First-principles data

CaIn₂Se₄ (space group Pnma, #62) | HSE06+D3 | volume 24 Å³/atom
RbTe₂₀Y₇ (space group C2/c, #15) | r2SCAN+rVV10 | density 6.10 g/cm³ | energy above competing phases 20 meV/atom | cohesive energy 4.05 eV/atom
CsTi3Sn2Sb3 (space group P6/mmm) | r2SCAN+rVV10 | bulk modulus 41 GPa
La4Ni3O8 (space group I4/mmm) | r2SCAN+U | largest atomic moment 1.39 μB | magnetisation 0.00 T | lead of parallel spins over the best other order -64 meV per magnetic atom
Y2Fe3Si5 (space group P4/mnc) | r²SCAN | largest atomic moment 0.92 μB | magnetisation 0.00 T | size of the spin polarisation at Fermi level 0.00 % | lead of parallel spins over the best other order -12 meV per magnetic atom
As₂Rh₂Tl (space group Amm2, #38) | r²SCAN | density 8.19 g/cm³ | energy above competing phases 41 meV/atom | cohesive energy 4.14 eV/atom | states at Fermi level 0.27 per eV per atom
As₈In₉RbTe₂ (space group P4₂/mmc, #131) | r2SCAN+rVV10 | density 5.48 g/cm³ | energy above competing phases 11 meV/atom | cohesive energy 3.16 eV/atom
B₃Cd₂Ti₂ (space group R3̄m, #166), (0001)-oriented surface | r²SCAN (remark: on (0001), next to Cd) | energy of H2's fragments side by side in r2SCAN 1.00 eV